## electron-induced heterolysis Lu(OH)$_2$ → Lu(OH)⁺ + OH⁻ in the gas phase
r2SCAN-D4//ωB97X-D3(BJ) results
remark: not checked against measurements
thermochemical threshold E$_{th}$(0 K): 9.57 eV